First-principles data

wurtzite cadmium selenide, (10-10) face, film thickness 11.2 Å | optB88-vdW | electron affinity χ 4.76 eV [experiment: CdSe (wurtzite, P63mc): electron affinity = 4.95 eV (300 K)]
Be1 Li1 P1 in P4/nmm, neutral v_P, cell size N_atoms = 48 | DFT-PBE | average displacement of first-nearest-neighbor atoms away from the defect site -0.008 Å | max. displacement of host atoms 0.153 Å
Ge1 Ru1 S1 in Pmn2_1, (100) face, film thickness 5.9 Å | DFT-r2SCAN | electron affinity χ 4.46 eV
Zr2Si (dizirconium silicide) in I4/mcm, (101) face, film thickness 6.2 Å | DFT-PBEsol | surface energy σ 2.19 J m⁻²